First-principles data

[r2SCAN] VWNi2 (P21/m): formation energy = -0.12 eV/atom
[r2SCAN] TiMnSi4 (F222): largest atomic moment = 1.83 μB, magnetisation = 0.00 T, size of the spin polarisation at Fermi level = 0.00 %, lead of parallel spins over the best other order = -9 meV per magnetic atom